First-principles data

La6 N1 O1 Sn2 (space group Fm-3m), substitutional As on the N site (AsN), 1 in 4 by DFT-HSE06 -> average DOS within approximately ±0.4 eV of the Fermi level 0.629 states/eV per atom
Ca2 Ga3 Si1 Zn4 (space group P-4m2), substitutional Ag on the Zn site (AgZn) (site 3 of 3), 1 in 12 by HISS (remark: doubtful) -> average DOS within approximately ±0.4 eV of the Fermi level 0.261 states/eV per atom
Bi3 Si1 Te4 Y8 (space group R-3m), neutral vacant Y site (VY) (next to 3 Bi and 3 Te), 32-atom cell by DFT-HSE06 -> average DOS within approximately ±0.4 eV of the Fermi level 0.231 states/eV per atom
Mg3Pd (space group P63cm) by DFT-HSE06 -> average DOS within approximately ±0.4 eV of the Fermi level 0.371 states/eV per atom